crystal & system & functional & remark & result \\
\hline
O substituting for one Al atom at a depth of 4.0 Å in Al-terminated Al₃Ta(110) & O shifts off the site during geometry optimization & rev-vdW-DF2 & this method missed its lab check on pure metals & O_Al defect formation energy with chemical potentials from gas-phase H₂O minus H₂ for O and the elemental solid for Al 1.88 eV \\
S substituting for one Si atom at a depth of 6.1 Å in Si-terminated CoSi₂(111) & - & r2SCAN+rVV10 on rescaled rev-vdW-DF2 geometries & the same calculation in rev-vdW-DF2 missed its lab check on pure metals; the thin clean slab is slightly more stable with its upper planes slid & S_Si defect formation energy with chemical potentials from gas-phase H₂S minus H₂ for S and the elemental solid for Si 0.96 eV \\
one fluorine atom replacing titanium at a lattice site 4.2 Å below the terminating aluminum layer of the gamma-phase TiAl (110) surface & (hkl) based on the 4-atom cell, F displaced from the site after relaxation & BEEF-vdW on rescaled rev-vdW-DF2 geometries & the same calculation in rev-vdW-DF2 missed its lab check on pure metals & F_Ti defect formation energy with chemical potentials fixed by gas-phase HF minus ½ H₂ for F and the elemental solid for Ti 1.70 eV \\
Ru(0001) with one Ru atom 2.1 Å below the surface replaced by Ag & - & r2SCAN+rVV10 on rescaled rev-vdW-DF2 geometries & the same calculation in rev-vdW-DF2 missed its lab check on pure metals & E_sub (Ag replacing Ru, solid Ag and Ru as references) 2.06 eV; ΔE_seg (this site minus the equivalent site at 4.2 Å depth) 0.30 eV \\
one indium atom incorporated on the silicon sublattice of NiSi at 0.3 Å below the Ni/Si-terminated (111) face & b < a < c setting & r2SCAN+rVV10 on rescaled rev-vdW-DF2 geometries & the same calculation in rev-vdW-DF2 missed its lab check on pure metals & energy change on replacing one silicon atom with indium drawn from gaseous InH₃ less 3/2 H₂, the removed atom going to solid silicon -2.09 eV; ΔE_seg (this site minus the equivalent site at 4.9 Å depth) -1.32 eV \\
Mo(110) with one Mo atom 2.1 Å below the surface replaced by Sn & - & RPBE on rescaled rev-vdW-DF2 geometries & the same calculation in rev-vdW-DF2 missed its lab check on pure metals & substitution energy referenced to solid α-Sn and solid Mo 1.00 eV; ΔE_seg (this site minus the equivalent site at 4.4 Å depth) 0.24 eV \\
one Sc atom replacing one Si atom 0.6 Å under the Si-terminated (111) face of TiSi₂ in the C54 structure & shortest axis a, longest axis c & r2SCAN+rVV10 on rescaled rev-vdW-DF2 geometries & the same calculation in rev-vdW-DF2 missed its lab check on pure metals; the clean surface is partly reconstructed; metastable, as a structure with a displaced host atom lies over 1 eV lower & E_sub (Sc replacing Si, solid Sc and Si as references) 0.63 eV; ΔE_seg (this site minus the equivalent site at 4.4 Å depth) -0.34 eV \\
Si-terminated hexagonal MoSi₂(101̄1) with one Mo atom 4.6 Å below the surface replaced by O & O shifts off the site during geometry optimization & rev-vdW-DF2 & this method missed its lab check on pure metals & O_Mo defect formation energy with chemical potentials from gas-phase H₂O minus H₂ for O and the elemental solid for Mo 3.02 eV \\
substitutional Mo atom in the top layer of Ir(111) & - & RPBE on rescaled rev-vdW-DF2 geometries & the same calculation in rev-vdW-DF2 missed its lab check on pure metals & E_sub (Mo replacing Ir, solid Mo and Ir as references) -0.77 eV; ΔE_seg (this site minus the equivalent site at 4.4 Å depth) 0.46 eV \\
Rh(110) with one Rh atom 5.2 Å below the surface replaced by Hf & - & rev-vdW-DF2 & this method missed its lab check on pure metals & E_sub (Hf replacing Rh, solid Hf and Rh as references) -2.50 eV \\
C substituting for one Co atom at a depth of 0.9 Å in Co/Si-terminated CoSi(100) & C shifts off the site during geometry optimization & rev-vdW-DF2 & this method missed its lab check on pure metals; the clean slab may be magnetic & formation energy of substitutional C from gaseous CH₄, yielding 2 H₂(g) and ferromagnetic bulk Co 3.94 eV \\
B substituting for one Al atom at a depth of 2.2 Å in Al/Rh-terminated RhAl(110) & - & RPBE on rescaled rev-vdW-DF2 geometries & the same calculation in rev-vdW-DF2 missed its lab check on pure metals & energy change on replacing one aluminum atom with boron drawn from gaseous BH₃ less 3/2 H₂, the removed atom going to solid aluminum 1.68 eV; ΔE_seg (this site minus the equivalent site at 4.3 Å depth) -0.30 eV \\
Cu(111) with one Cu atom 2.1 Å below the surface replaced by Cl & - & BEEF-vdW on rescaled rev-vdW-DF2 geometries & the same calculation in rev-vdW-DF2 missed its lab check on pure metals & Cl_Cu defect formation energy with chemical potentials fixed by gas-phase HCl minus ½ H₂ for Cl and the elemental solid for Cu 2.07 eV; ΔE_seg (this site minus the equivalent site at 4.1 Å depth) -0.16 eV \\
Ta in place of one Ni atom in the top plane of the Ni-terminated δ-Ni2Si(100) surface & axes b < a < c & rev-vdW-DF2 & this method missed its lab check on pure metals; the clean slab may be magnetic; run without spin, though it may be magnetic & incorporation energy of Ta in place of Ni with respect to crystalline Ta and ferromagnetic crystalline Ni 1.57 eV \\
H in place of one W atom 2.2 Å below the W(110) surface & H sits at the side of the vacancy, whose formation is included & RPBE on rescaled rev-vdW-DF2 geometries & the same calculation in rev-vdW-DF2 missed its lab check on pure metals & substitution energy (H taken from gaseous ½ H2, W returned to solid W) 2.90 eV; ΔE_seg (this site minus the equivalent site at 4.4 Å depth) -0.12 eV \\
Si-terminated PtSi(011) with one Pt atom 1.0 Å below the surface replaced by P & unit cell with b < a < c, P leaves the site during geometry optimization & rev-vdW-DF2 & this method missed its lab check on pure metals & energy change on replacing one platinum atom with phosphorus drawn from gaseous PH₃ less 3/2 H₂, the removed atom going to solid platinum 1.10 eV; ΔE_seg (this site minus the equivalent site at 4.0 Å depth) -1.16 eV \\
Sn substituting for one Al atom in the outermost atomic layer of Al-terminated Al₃Ti(110) & - & rev-vdW-DF2 & this method missed its lab check on pure metals & substitution energy referenced to solid α-Sn and solid Al -0.40 eV; ΔE_seg (this site minus the equivalent site at 5.4 Å depth) -0.77 eV \\
Ge in place of one Si atom 0.4 Å below the Si-terminated ZrSi2(021) surface & axes c < a < b & rev-vdW-DF2 & this method missed its lab check on pure metals & E_sub (Ge replacing Si, solid Ge and Si as references) -0.34 eV; ΔE_seg (this site minus the equivalent site at 5.3 Å depth) -0.42 eV \\
Si-terminated Mo₃Si(110) with one Mo atom 2.4 Å below the surface replaced by Ru & - & r2SCAN+rVV10 on rescaled rev-vdW-DF2 geometries & the same calculation in rev-vdW-DF2 missed its lab check on pure metals & E_sub (Ru replacing Mo, solid Ru and Mo as references) 0.32 eV; ΔE_seg (this site minus the equivalent site at 4.1 Å depth) -0.15 eV \\
Si-terminated NbSi₂(101̄2) with one Nb atom 1.2 Å below the surface replaced by S & S shifts off the site during geometry optimization & rev-vdW-DF2 & this method missed its lab check on pure metals; metastable, as the impurity lies lower away from the site & S_Nb defect formation energy with chemical potentials from gas-phase H₂S minus H₂ for S and the elemental solid for Nb 1.36 eV; ΔE_seg (this site minus the equivalent site at 4.1 Å depth) -2.40 eV \\